Calculated properties

DFT-r2SCAN run on H interstitial in a TiN(001)/monoclinic HfO2(010)/TiN(001) stack containing 3.7 additional O per nm², 2.7 Å inside the electrode from interface 1, 9.4×10¹³ per cm² (remark: one site in one model; only its sign was checked against measurements) finished: ΔΦ_B,n (> 0 when the effective work function increases) = -0.02 eV
DFT-PBEsol run on F_i in a supercell of m-ZrO2(010) between TiN(001) electrode slabs, 1.9 Å from the electrode's outer plane at interface 1, 9.2×10¹³ per cm² (remark: one site in one model; the defect moves or rebonds away from this site; the oxide holds a little charge at the Fermi level; only its sign was checked against measurements) finished: ΔΦ_B,n (> 0 when the effective work function increases) = 0.05 eV